First-principles data

| formula | symmetry | system | theory | remark | result |
|---|---|---|---|---|---|
| pristine titanium (0001) substrate | - | C atom (in C4MoO4; bonded to O and Mo) of reacted Mo(CO)6 (split into C4MoO4 (on Ti), C (on Ti), O (on Ti) and CO (on Ti)), at a coverage of 0.84/nm² | RPBE ΔSCF on r2SCAN+rVV10 geometries | not checked against measurements; other products may be lower | C 1s core-level shift (work function of the adsorbate-free surface added) with respect to C bound to O and Mo in gaseous molybdenum hexacarbonyl -3.45 eV |
| Pd₂Si (dipalladium silicide) | P6̄2m | dissolved Li, chemical-potential range limited by precipitation of the pure elements or by vacancies forming spontaneously, without other compounds as competing phases | optB86b-vdW on r2SCAN geometries | the same calculation in r2SCAN missed its lab check; this route is in doubt | equilibrium activation energy Q for diffusion via Pd vacancies in the Pd-rich limit, measured from its lowest-energy site 4.08 eV; Q (V_Pd mechanism, equilibrium, Si-rich, from the most stable site) 1.83 eV |
| β-Ga2O3 | C2/m | S on O's site next to a vacancy of Ga, on the Ga site with 4 O neighbours at a mean 1.84 Å and the O site with 4 Ga neighbours at a mean 2.01 Å, net spin 1 μB at charge +2 and 0 μB at charge +1, in a metastable form at charge +2 and +1 | DD-r2SCAN | it has rearranged away from the named sites; one charge is never the lowest (negative U); the same atoms are lower as another defect; the host also self-traps holes; from an extrapolated curve; such barriers missed their lab check, and real ones can be far lower | classical activation energy for hole capture at charge +1, from the CC diagram 0.31 eV |
| ScF₃(100) at its fivefold site | - | ligand transfer F* + Zn(CH3)2 → CH3* + ZnF(CH3), which hands CH3 to a top Sc atom (originally bonded to 5 F), 1.62 nm² supercell | rev-vdW-DF2//r2SCAN+rVV10 | not checked against measurements | adsorption energy before reaction (negative if bound) -0.81 eV; reaction energy from the separated reactants to the separated products, in the surface's lowest form found 1.81 eV |
| indium zinc oxide (amorphous, 1 In per 3 Zn) | - | O atom (neighbours Zn at 1.91 Å (which has 4 O), Zn at 1.94 Å (3 O), Zn at 2.00 Å (3 O), In at 2.16 Å (5 O); 2.59 Å from the defect) at an O vacancy holding one H (charge +1; as H on metal; the missing O was bonded to 1 In and 3 Zn; nearest metals Zn at 2.0 Å, Zn at 2.1 Å, In at 2.4 Å, Zn at 2.8 Å and Zn at 3.4 Å) | LAK on r2SCAN geometries | such values missed their lab check; a learned potential made the glass | ¹⁷O quadrupole coupling constant (C_Q) -1.47 MHz; EFG asymmetry parameter η 0.80 |
| wurtzite aluminium nitride | P6₃mc | pair made of a Ga atom occupying an Al lattice site and an Al vacancy defect (GaAl–VAl), charge -2, spin 1/2, about Cs symmetry, nucleus: N with 2 Al at 1.86 Å and 1 Ga at 1.92 Å, with the most spin | HSE06 | - | l = 1 component of the spin population in the atom's PAW sphere 0.520 electrons |
| hydroxylated anatase TiO2(001), with 4.7 terminal OH per nm² | - | C atom (bonded to 3 H and N; one of 2 alike) of intact adsorbed 1,3-dimethylimidazol-2-ylidene, coverage 0.78 per nm² | r2SCAN on r2SCAN+rVV10 geometries | the real surface's full reconstruction is left out; at best metastable, as a reacted form is lower | Bader effective charge of carbon in the ground state 0.35 e; Q_Bader of C (final state, incl. core-hole charge) -0.75 e; change in adsorbate Bader electron population from the ground state to the core-hole state (overestimates electron transfer) 0.12; range of initial-state C 1s core-level shifts among like atoms (max − min) 0.07 eV |
| (0001) surface of fluorinated α-Al₂O₃, 10.2 F atoms/nm² | - | ligand transfer F* + HBr → Br* + HF, which hands Br to a top Al atom (originally bonded to 2 O and 2 F), 1.37 nm² supercell | r2SCAN+rVV10 | the starting site has a lower form | equilibrium length of the newly formed Br-Al bond in the optimized product structure 2.21 angstrom |
| β-phase Si₃N₄ (0001) surface with areal densities of 6.0 NH₂/nm² and 6.0 NH/nm² | - | band of the Hf-N stretch of NH2 bonded to Hf (mixed with the rock of CH3 bonded to N; 2 modes per cell) at the reacting site before the step N-Hf(NH2)(NMe2)2* + NH3 → N-Hf(NH2)2(NMe2)* + HNMe2 (earlier: Hf(NMe2)4 binds at N-H and loses NMe2 as HNMe2, then NH3 replaces the grafted group's NMe2 with NH2, releasing HNMe2), 1.5 nm² surface cell | r2SCAN+rVV10 | such values missed their lab check in r2SCAN+rVV10; less sure, as it couples to atoms that were held | intensity-weighted ⟨ν̃_harm⟩ 522 cm^-1; harmonic wavenumber ν̃ of the deuterated analogue (D instead of H) 470 cm^-1 |
| the aqueous oxidation of the Si-H bond of Si(SiH3)3-H (a cluster model of silicon) by HO2⁻ | - | no further explicit waters, etchant at 1 mol/L, multistep oxidation | DLPNO-CCSD(T)/CBS//B3LYP-D4 plus ωB97M-V/SMD solvation | this method missed its lab check; the change with temperature is unreliable; B3LYP-D4 and ωB97M-V disagree, so the saddle may be misplaced; with so few waters the barrier may be far off | log10 of the per-bond transition state theory rate in s⁻¹ at 80 °C in 1 M etchant 4.8 |
| inward diffusion of P at the Si-terminated tetragonal MoSi2(112) surface | - | 1.2 P atoms/nm², from its most stable site up to 2.15 Å deep to that 2.15 to 4.3 Å deep | RPBE on rescaled rev-vdW-DF2 geometries | not checked against measurements; a host atom moved far off its site; metastable, as a structure with a displaced host atom lies over 1 eV lower; the saddle leads to a state with a displaced host atom; not the effective barrier, as the route passes a lower minimum that would trap the atom | saddle-point energy relative to the initial site, ZPE not included 1.58 eV |
| H₂(ads) → 2 H(ads) on acac-covered Rh(211) (2.2 ligands nm⁻²) | - | 1.78 nm² cell, acac: acetylacetonate | harmonic transition-state theory on optB88-vdW//rev-vdW-DF2 | the same calculation in rev-vdW-DF2 missed its lab check on clean surfaces' barriers | log10 k_b (s⁻¹ per site, unit coverages) at 300 °C 8.1; log10 of the reactive sticking coefficient at 300 °C, neglecting site blocking by the layer -0.6 |
| dissociation of adsorbed cyclo[CH(SiI)CHCHCHCH] into adsorbed Cp and adsorbed SiI on Si/Ti-terminated C54 TiSi₂(131), with axes a < b < c | - | - | optB88-vdW//rev-vdW-DF2 | the same calculation in rev-vdW-DF2 missed its lab check | energy barrier for the surface reaction from the adsorbed initial state 0.76 eV |
| indium zinc oxide (amorphous, 1 In per 5 Zn) | - | O atom (bonded to 4 Zn; 3.08 Å from the defect) at interstitial H (charge -1; as a hydroxyl; nearest metals Zn at 2.0 Å, Zn at 2.3 Å, Zn at 2.5 Å, Zn at 2.5 Å and Zn at 2.8 Å) | HSE06 on r2SCAN geometries | such values missed their lab check; a learned potential made the glass; it may ionize in a larger cell; metals trap two of the electrons, and in HSE06 such forms are almost never as stable as charge +1 | ¹⁷O quadrupole coupling constant (C_Q) 3.31 MHz |
| Ru₂Al₃ | I4/mmm | Ca diffusion by exchange with a vacancy, substitutional on the Al site, paired with an Al vacancy, chemical potentials limited by the elemental phases or spontaneous vacancy formation, competing compounds neglected | r²SCAN | this method missed its lab check; an upper bound; diffusion in real samples may be far faster | activation energy for diffusion including vacancy formation in the ruthenium-rich limit 3.10 eV; activation energy for diffusion including vacancy formation in the aluminum-rich limit 4.37 eV |
| InAlP₂ | P4̄m2 | Pt atom occupying an Al lattice site (PtAl), each chemical potential set to the energy per atom of the pure element | rev-vdW-DF2 with HSE06 band edges | not checked against measurements | midgap formation energy 1.92 eV; equilibrium charge state for a mid-gap Fermi level -1 e |
| water-induced Zr–N bond breaking at an oxidized zirconium nitride surface under aqueous conditions (cluster model: ZrF₃-NH₂) | - | neat H₂O, hydrolytic route, 3 added explicit H₂O | PBE0-D3(BJ)/SMD//B3LYP-D4 | this method missed its lab check; the change with temperature is unreliable; the metal has fewer neighbors than in many solids, so may react far more easily than its film; the metal may hold too few waters; ωB97M-V's barriers on metals are below measured ones | log10 of the per-bond transition state theory rate in s⁻¹ at 80 °C in pure H2O 4.8; log10 of the per-bond transition state theory rate in s⁻¹ at 160 °C in pure H2O 6.2 |
| clean (1̄11) face of HfO₂ in the monoclinic phase | - | surface O atom (bonded to 2 Hf, and to Si of the adsorbate; level with the adsorbate-free surface's top heavy atom) beside intact adsorbed SiH4, at a coverage of 0.76/nm² | r2SCAN on r2SCAN+rVV10 geometries | at best metastable, as a reacted form is lower | Bader effective charge of oxygen in the ground state -1.45 e; Q_Bader of O (final state, incl. core-hole charge) -0.87 e |
| HfSiO₄ (hafnium(IV) silicate) | I4₁/amd | pair made of a P atom occupying a Si lattice site and a Si vacancy defect (PSi–VSi), charge 0, spin 1/2, about C1 symmetry, nucleus: O with 2 Hf at 1.94 to 1.97 Å, 2.5 Å from the atom with the most spin | HSE06 | - | ¹⁷O isotropic hyperfine coupling constant -18.0 MHz; A_dip(¹⁷O) (A∥ = A_iso + 2A_dip) -5.40 MHz; spin density integrated over the atom's Voronoi cell 0.030 electrons; s-projected spin magnetization within the atom's PAW sphere 0.002 electrons; l = 1 component of the spin population in the atom's PAW sphere 0.026 electrons |
| transition state of the gas-phase protolysis Ir(CH2CHCHCH2)Cp + HCl → Ir(CH2CHCHCH2)Cl + CpH | - | singlet PES | ωB97X-D3(BJ) | - | absolute frequency of the imaginary mode 282 cm^-1; net Hirshfeld charge on the first reactant moiety -0.02 e |
| Al substituting for Mo at the coincidence interface of tetragonal MoSi₂(110) with Ta-terminated WC-type TaN(0001) | - | solute at the most open of the Mo sites, 0.71 nm² of interface per solute, matching 4:9 surface unit cells, rotated 0.1°, TaN at 2.8% and 2.5% strain | r²SCAN | not checked against measurements; an idealized interface, with no sites tried inside the TaN | solute segregation energy, referenced to a substitutional site in bulk MoSi₂ (negative values favour segregation) -2.04 eV |
| α-In₂Se₃-type single layer of AlGaSSe₂ whose five atomic planes run Se, Al, S, Ga, Se from the bottom up | - | reversed form, fourfold metal above, in the cell of the polar form with fourfold metal below | r2SCAN+rVV10 | not checked against measurements; the polar form has no barrier to reversal | valence band maximum at the Γ point with respect to the top-surface vacuum level -4.962 eV; conduction band edge at Γ with respect to the vacuum level above the slab -3.199 eV |
| gas-phase oxidative addition of H₂S to Pt(CH₃)₂ to form PtH(CH₃)₂(SH) | - | - | r2SCAN-D4//ωB97X-D3(BJ) | the same calculation in ωB97M-V missed its lab check on transition metals' reaction enthalpies; a species has a lower, rearranged form; the path may end in a higher isomer of the product | molar reaction enthalpy Δ_rH at T = 298 K -81.0 kJ mol⁻¹ |
| O vacancy in the vicinity of the a-SiO₂/a-Hf₀.₅Zr₀.₅O₂ interface | - | 1.9 Å into the amorphous SiO2 from interface 1, total charge 0, reaction: Si-Si + H2 → Si-H + H-Si | r²SCAN | one path at one site in one model; may include a change elsewhere in the stack; only H's modes are counted; not checked against measurements | change in forward barrier height due to zero-point energy, for hydrogen 0.023 eV; ΔE_ZPE‡ (forward, D) 0.016 eV; ΔE_ZPE,rev (H) -0.125 eV; ZPE correction to the reverse activation energy (D) -0.088 eV; change in reaction energy due to zero-point energy, for hydrogen 0.148 eV; reaction ZPE change, products minus reactants, with D 0.105 eV |